First-principles data

r²SCAN+rVV10 run on bare W(110) surface, reaction HfCp2Cl2 → Hf(C5H5)2Cl* + Cl* (HfCp2Cl2 = dichlorobis(cyclopentadienyl)hafnium) at a full inhibitor layer of bis(dimethylamino)dimethylsilane (bound by SiMe2(NMe2)2 → SiC4H12N* + C2H6N*; 1.3 per nm²), simulation cell cross-section 1.48 nm² (remark: not checked against measurements; a product has no bond to the surface, and might desorb; the inhibitors move aside, over an unknown barrier) finished: energy change of reaction from isolated reactants to adsorbed products = 0.47 eV
optB88-vdW//rev-vdW-DF2 run on the reaction Ti(HN(CH3)2)(NH2)(Cp)* → Ti(NH2)(Cp)* + HN(CH3)2* on N/Ti-terminated TiN(100) (remark: this method puts whole depositions too far uphill) finished: ΔE_rxn (species adsorbed separately) = -0.41 eV
optB88-vdW//rev-vdW-DF2 run on reaction Al(CH3CH(CH2)CH3)3Br* → Al(CH3CH(CH2)CH3)2Br* + CH3CH(CH2)CH3* on Al-terminated γ-TiAl(110) (remark: this method puts whole depositions too far uphill) finished: ΔE_rxn (species adsorbed separately) = -0.17 eV
RPBE//rev-vdW-DF2 run on loss of one F atom from adsorbed AlF2I to the Al/Ir-terminated IrAl(110) surface, leaving AlFI* and F* (remark: this method puts whole depositions too far uphill; a pose with a barely broken bond is lower) finished: ΔE_rxn (species adsorbed separately) = 0.83 eV
optB88-vdW//rev-vdW-DF2 run on Al(CH3CH(CH2)CH3)3 → Al(CH3CH(CH2)CH3)2 + CH3CH(CH2)CH3 (all species adsorbed, Al3Sc(111), Al/Sc termination) (remark: this method puts whole depositions too far uphill) finished: ΔE_rxn (species adsorbed separately) = -0.35 eV
rev-vdW-DF2 run on dissociation of adsorbed CH3C(C)CHC(CH3)CH2O into adsorbed CH3C(C)CHC(CH3)CHO and H on Ru(10-11) (remark: not checked against measurements) finished: ΔE_rxn (species adsorbed separately) = -0.79 eV
r²SCAN+rVV10//rev-vdW-DF2 run on *AlH(CH3)2 + *CuCl → *AlH(CH3)2Cl + *Cu on Al-terminated θ-phase CuAl2(001) (remark: this method puts whole depositions too far uphill; an adsorbate has partly split; the surface itself rearranges) finished: ΔE_rxn (species adsorbed separately) = -0.18 eV
r²SCAN+rVV10//rev-vdW-DF2 run on reaction Ti(Cp)* → Ti(cyclo[CCHCHCHCH])* + H* on Si-terminated C49-TiSi2(021) (axes a < c < b) (remark: this method puts whole depositions too far uphill) finished: ΔE_rxn (species adsorbed separately) = 0.26 eV